* interstitial H near the interface of Si₃N₄ with Al₀.₂₅Ga₀.₇₅N of either polarity, 2.0 Å into the amorphous Si3N4 from interface 2, the N face, (000-1), of Al0.25Ga0.75N against Si3N4, bonded to 1 N at charge +1, bonded to 1 N at charge -1: DFT (r2SCAN) (remark: one site in one model; shallow levels aren't counted; includes a wider rearrangement of the stack; the defect moves or rebonds away from this site; the H stays a proton, with its electrons on the stack's own atoms) preferred charge state in the p-type limit (Fermi level at the Al₀.₂₅Ga₀.₇₅N VBM) 1 e, stable charge state at the CBM of Al₀.₂₅Ga₀.₇₅N -1 e
* an N vacancy near the interface of SiO2 on the polar faces of Al0.25Ga0.75N, 3.9 Å into the Al0.25Ga0.75N from interface 1, the metal face, (0001), of Al0.25Ga0.75N against SiO2, at a site bonded to 2 Al + 2 Ga: DFT (r2SCAN) (remark: one site in one model; shallow levels aren't counted; includes a wider rearrangement of the stack) preferred charge state in the p-type limit (Fermi level at the Al₀.₂₅Ga₀.₇₅N VBM) 3 e, stable charge state at the CBM of Al₀.₂₅Ga₀.₇₅N -1 e
* Se at the site of a nitrogen dangling bond with three Al neighbours, near the interface of an Al₂O₃ on Al₀.₂₅Ga₀.₇₅N(0001) stack, interface 2 (Al₂O₃ on N-polar Al₀.₂₅Ga₀.₇₅N(000-1)), 1.3 Å into the Al₀.₂₅Ga₀.₇₅N: DFT (r2SCAN) (remark: one site in one model; shallow levels aren't counted; the carrier is trapped on other atoms nearby) preferred charge state in the p-type limit (Fermi level at the Al₀.₂₅Ga₀.₇₅N VBM) 1 e, stable charge state at the CBM of Al₀.₂₅Ga₀.₇₅N 0.00 e